First-principles data

hybrid DFT (HSE06) gives Cd3O2S (Cmc2_1, No. 36) a ΔEf of -0.92 eV atom⁻¹. r2SCAN+rVV10 gives ZnIn2SnP4 (I-42m, No. 121) a ΔEf of -0.30 eV atom⁻¹. DFT (r2SCAN) gives Fe53Au (R32) a ΔEf of 0.14 eV atom⁻¹. DFT (r2SCAN) predicts that Sc4TcGa (P2_1/m, No. 11) has a ΔEf of -0.38 eV atom⁻¹. DFT (r2SCAN) predicts that Zr2B (P4_2/mnm, No. 136) has a ΔEf of -0.30 eV atom⁻¹. r2SCAN+U predicts that AlMoO4 (Cmmm, No. 65) has a ΔEf of -2.55 eV atom⁻¹. HSEsol gives BaMg11Zn12Se24 (Pm, No. 6) a ΔEf of -1.13 eV atom⁻¹. DFT (r2SCAN) predicts that ikunolite (Bi4S3) (R-3m, No. 166) has a ΔEf of -0.27 eV atom⁻¹. DFT (r2SCAN) gives CdHfO3 (Pnma) a ΔEf of -2.79 eV atom⁻¹. DFT (r2SCAN) predicts that BaPO3F (P21/c) has a ΔEf of -3.12 eV atom⁻¹. r2SCAN+U predicts that cubic CsFeO2 has a ΔEf of -1.76 eV atom⁻¹. r2SCAN+U predicts that SrMn23F48 (P1) has a ΔEf of -3.00 eV atom⁻¹. r2SCAN+rVV10 gives RbRu2S2 (I4/mmm, No. 139) a ΔEf of -0.68 eV atom⁻¹. DFT (r2SCAN) predicts that Ni4Cu4Zn (I4/mmm, No. 139) has a ΔEf of -0.01 eV atom⁻¹. DFT (r2SCAN) gives Ti4NiC2 (Cmcm) a ΔEf of -0.72 eV atom⁻¹. DFT (r2SCAN) gives ScPd6Bi (Fm-3m, No. 225) a ΔEf of -0.52 eV atom⁻¹. DFT (r2SCAN) predicts that ordered Ag2Mg0.875Cd0.125O4 (I-4, No. 82) has a ΔEf of -0.81 eV atom⁻¹. r2SCAN+U+rVV10 gives Mn3(SeO3)4 (P-1, No. 2) a ΔEf of -1.29 eV atom⁻¹. HSE06+D3 gives Na2PdS2 (Cmc2_1, No. 36) a ΔEf of -1.03 eV atom⁻¹. DFT (r2SCAN) predicts that calcium titanium silicate (C2/c, No. 15) has a ΔEf of -3.33 eV atom⁻¹. Experiment gives CaTiSiO5 (sphene) a formation enthalpy of -2596.6 kJ/mol (298.15 K). r2SCANh gives BiGa24Al7N32 (P1, No. 1) (spin-paired calculation) a ΔEf of -0.81 eV atom⁻¹. DFT (r2SCAN) predicts that Fe3CoB4 (Amm2, No. 38) has a ΔEf of -0.25 eV atom⁻¹. DFT (r2SCAN) predicts that sodalite-type Sr4Al6O12S has a ΔEf of -3.25 eV atom⁻¹. DFT (r2SCAN) gives ZrGeTe (P4/nmm, No. 129) a ΔEf of -0.89 eV atom⁻¹. DFT (r2SCAN) predicts that ScMgIn (P-62m, No. 189) has a ΔEf of -0.37 eV atom⁻¹. DFT (r2SCAN) predicts that Mn2Fe3Ge (I4_1/amd, No. 141) has a ΔEf of 0.00 eV atom⁻¹. hybrid DFT (HSE06) predicts that Al5As3S3 (Pmm2, No. 25) has a ΔEf of -0.86 eV atom⁻¹. DFT (r2SCAN) gives Li5Pd3 (Cmmm, No. 65) a ΔEf of -0.34 eV atom⁻¹. r2SCAN+rVV10 gives Ag2HgSiSeS3 (Cm, No. 8) a ΔEf of -0.38 eV atom⁻¹. DFT (r2SCAN) gives Nd2GaTe (Cmcm) a ΔEf of -1.21 eV atom⁻¹. DFT (r2SCAN) gives V2CrRe (Fm-3m, No. 225) a ΔEf of -0.25 eV atom⁻¹. DFT (r2SCAN) predicts that Sc7CrW12O48 (P1, No. 1) has a ΔEf of -2.73 eV atom⁻¹.